Computed values

Task: estimate the DFT-PBE result for CsRu2P2 [I4/mmm].
Answer: formation energy from the elements -0.6 eV/atom